Computed values

- PbS₂Se₃Zn₄ in R3m: MACE-MPA-0 (machine-learned potential) lowest optical phonon at the zone centre (negative if imaginary) 15.18 cm⁻¹
- CIrV₂ in R-3m: r²SCAN resistivity from phonons at 300 K (in the basal plane) 18.95 μΩ cm, resistivity from phonons at 300 K (along c) 70.09 μΩ cm, electron-phonon coupling constant λ 0.653, electrons' mean free path at 300 K 3.617 nm
- TiNbZn2 in P4/mmm: r2SCAN+D3(BJ) volume 15.2 Å³ per atom
- Hf₂LiN₃ in P-3m1: GGA-PBEsol mean electron mass 0.58 electron masses
- YRh3Al2 in P6/mmm: PBEsol+DMFT largest lasting moment of a d shell in the paramagnet 0.037 μB, largest instantaneous moment of a d shell 1.138 μB, mass enhancement of the quasiparticles 1.063
- Pt₅Rh in P4/mmm: r²SCAN volume 15.0 Å³ per atom
- Al₂NiPt in P4/mmm, +1.6% uniaxial strain along [001]: r2SCAN+rVV10 calculated band gap 0.00 eV
- PtS₂Se₂Ti in C2/m: rVV10 (remark: without LO-TO splitting) top optical phonon 309 cm⁻¹
- CuHfPdTi in P4mm: LDA energy of formation -0.39 eV per atom
- Ga₂Hf₂MoV in P-4m2: TM density of states within about 0.4 eV of the Fermi level 0.653 states/eV per atom, energy of mixing from HfVGa and HfMoGa in the P4/nmm structure -27.57 meV/atom
- CaCu₂S₄Si in I-42m: GGA-PBEsol volume 19.1 Å³ per atom
- BeCdSeTe₃Zn₂ in Pm, at 8 GPa: GGA-PBEsol lowest optical phonon at the zone centre (negative if imaginary) 14.02 cm⁻¹